r²SCAN run on AuNa3H4 (Pmn2_1, orthorhombic) finished: electron DOS effective mass = 0.94 m_0, Nc at 300 K = 2.3e+19 per cm³, energy difference between the first and second conduction bands = 0.44 eV, hole effective mass = 0.86 m_0, hole DOS effective mass = 1.7 m_0, VB effective density of states at 300 K = 5.4e+19 per cm³
r²SCAN run on NaYbB4H16 (C2/c, monoclinic) finished: electron DOS effective mass = 22 m_0, Nc at 300 K = 2.7e+21 per cm³, splitting between the lowest CB and the next like-spin CB = 0.00 eV, hole effective mass = 16 m_0, hole DOS effective mass = 8.5 m_0, VB effective density of states at 300 K = 6.3e+20 per cm³
r²SCAN+rVV10 run on Sr3BiN (P63/mmc) finished: electron DOS effective mass = 0.12 m_0, Nc at 300 K = 9.8e+17 per cm³, energy difference between the first and second conduction bands = 0.69 eV, hole effective mass = 0.23 m_0, hole DOS effective mass = 0.28 m_0, VB effective density of states at 300 K = 3.7e+18 per cm³
r²SCAN+rVV10 run on NpLi2NaBr6 (R3, rhombohedral) finished: electron DOS effective mass = 25 m_0, Nc at 300 K = 3.2e+21 per cm³, splitting between the lowest CB and the next like-spin CB = 0.08 eV, hole DOS effective mass = 20 m_0, VB effective density of states at 300 K = 2.2e+21 per cm³, VB1–VB2 splitting in the spin channel of the VBM = 0.11 eV
r²SCAN+U run on MgCr2P2O8 (P-1, triclinic) finished: electron DOS effective mass = 14 m_0, Nc at 300 K = 1.3e+21 per cm³, splitting between the lowest CB and the next like-spin CB = 0.09 eV, hole DOS effective mass = 15 m_0, VB effective density of states at 300 K = 1.4e+21 per cm³, VB1–VB2 splitting in the spin channel of the VBM = 0.00 eV
r²SCAN+rVV10 run on VHSe2 (R3m, rhombohedral) finished: electron DOS effective mass = 3.1 m_0, Nc at 300 K = 1.4e+20 per cm³, energy difference between the first and second conduction bands = 0.52 eV, hole effective mass = 1.4 m_0, hole DOS effective mass = 2.7 m_0, VB effective density of states at 300 K = 1.1e+20 per cm³
r²SCAN+U+rVV10 run on Fe2NiTlCl8 (Cm, monoclinic) finished: electron DOS effective mass = 9.8 m_0, Nc at 300 K = 7.7e+20 per cm³, splitting between the lowest CB and the next like-spin CB = 0.04 eV, energy of the opposite-spin conduction band minimum above the CBM = 1.07 eV, hole effective mass = 14 m_0, hole DOS effective mass = 11 m_0
r²SCAN+rVV10 run on PaGaTl2Cl8 (P2/m, monoclinic) finished: electron DOS effective mass = 26 m_0, Nc at 300 K = 3.4e+21 per cm³, energy difference between the first and second conduction bands = 0.23 eV, hole effective mass = 2.6 m_0, hole DOS effective mass = 3.9 m_0, VB effective density of states at 300 K = 2e+20 per cm³
r²SCAN+rVV10 run on C22H40N2O4 (P-1, triclinic) finished: electron DOS effective mass = 8.7 m_0, Nc at 300 K = 6.5e+20 per cm³, energy difference between the first and second conduction bands = 0.98 eV, hole effective mass = 32 m_0, hole DOS effective mass = 16 m_0, VB effective density of states at 300 K = 1.6e+21 per cm³
r²SCAN run on NaK3Te2O8 (P-3m1, trigonal) finished: electron DOS effective mass = 0.58 m_0, Nc at 300 K = 1.1e+19 per cm³, energy difference between the first and second conduction bands = 1.09 eV, hole effective mass = 4.0 m_0, hole DOS effective mass = 5.5 m_0, VB effective density of states at 300 K = 3.2e+20 per cm³
r²SCAN+rVV10 run on BaNpS3 (Pnma) finished: electron DOS effective mass = 2.3 m_0, Nc at 300 K = 8.5e+19 per cm³, splitting between the lowest CB and the next like-spin CB = 0.00 eV, energy of the opposite-spin conduction band minimum above the CBM = 0.96 eV, hole effective mass = 2.4 m_0, hole DOS effective mass = 2.0 m_0
r²SCAN run on ZrSe2 (zirconium diselenide) (P2_1/m, monoclinic) finished: electron DOS effective mass = 0.73 m_0, Nc at 300 K = 1.6e+19 per cm³, energy difference between the first and second conduction bands = 0.35 eV, hole effective mass = 0.47 m_0, hole DOS effective mass = 0.93 m_0, VB effective density of states at 300 K = 2.2e+19 per cm³
r²SCAN run on AuF (gold(I) fluoride) (I4_1/amd, tetragonal) finished: electron DOS effective mass = 1.5 m_0, Nc at 300 K = 4.5e+19 per cm³, energy difference between the first and second conduction bands = 1.58 eV, hole effective mass = 1.8 m_0, hole DOS effective mass = 4.9 m_0, VB effective density of states at 300 K = 2.7e+20 per cm³
r²SCAN run on Ca2OSe (P4/nmm, tetragonal) finished: electron DOS effective mass = 0.54 m_0, Nc at 300 K = 1e+19 per cm³, energy difference between the first and second conduction bands = 0.75 eV, hole effective mass = 1.0 m_0, hole DOS effective mass = 2.9 m_0, VB effective density of states at 300 K = 1.2e+20 per cm³
r²SCAN+U run on WLi3O4 (P-1, triclinic) finished: electron DOS effective mass = 5.3 m_0, Nc at 300 K = 3e+20 per cm³, energy difference between the first and second conduction bands = 0.69 eV, hole effective mass = 3.7 m_0, hole DOS effective mass = 7.3 m_0, VB effective density of states at 300 K = 5e+20 per cm³
r²SCAN+rVV10 run on Ag2OF3 (P-1, triclinic) finished: electron DOS effective mass = 5.1 m_0, Nc at 300 K = 2.9e+20 per cm³, splitting between the lowest CB and the next like-spin CB = 0.06 eV, hole effective mass = 8.4 m_0, hole DOS effective mass = 9.4 m_0, VB effective density of states at 300 K = 7.3e+20 per cm³